First-principles data

When the band of the skeletal bend at CH bonded to two C and Hf (mixed with the skeletal bend at C bonded to three C and Hf; Hf-C stretch of CH bonded to two C and Hf; the 3rd highest in wavenumber of 3 such; one mode per cell) at the reacting site after the step O-H* + Hf(MeCp)2Me(OMe) → O-Hf(MeCp)Me(OMe)* + MeCpH on α-cristobalite SiO2(101) with 4.9 single silanols per nm² (1.6 nm² cell) is calculated with r2SCAN+rVV10 (remark: not checked against measurements; the product may have lower forms), the integrated IR absorption intensity per cell, polarised along the surface normal is 4.2 km/mol.